Calculated properties

(001)-oriented V2W2Mo3 surface [C2/m, No. 12], top layer Mo, then V / r²SCAN / E_vac − EF: 3.4 eV
BAs, Fe migration by the interstitial mechanism, zinc-blende, charge 0, unpaired electrons: 2 / HSE06 (remark: this method missed its lab check) / three-dimensional diffusion barrier: 2.06 eV
Y2B5 [P21/c], (111) surface, ending in 2 B over 3 Y / r²SCAN / direction-averaged surface stress (tensile positive): 1.4 N/m
InxGa1−xAs (x = 0.889) [F-43m, No. 216], chemically disordered alloy / HSE06 / computed electronic band gap: 0.5 eV
BaYAgTe3 [Cmcm], N on Te's site, site 4c at 0 0.08 0.25, in the growth that favours it most / r2SCAN+rVV10 with HSE06 band edges / energy of formation for net charge 0 with the electron chemical potential at the VBM: 2.97 eV / energy of formation for net charge -1 with the electron chemical potential at the VBM: 2.99 eV
(103)-oriented SrRu2SiP surface [I4mm, No. 107], top layer Ru, then P and, on the other side, top layer Ru, then Si / r²SCAN / mean surface excess energy per unit area: 1.37 J m⁻² / mean direction-averaged surface stress (tensile positive): 1.2 N/m
lead titanate (PbTiO3) [P2/c, No. 13], (110) surface, top layer O, then PbTi / r²SCAN / direction-averaged surface stress (tensile positive): 1.4 N/m
(112)-oriented Sc3NiC4 surface [Immm, No. 71], top layer C, then Sc / r²SCAN / surface energy: 1.6 J m⁻²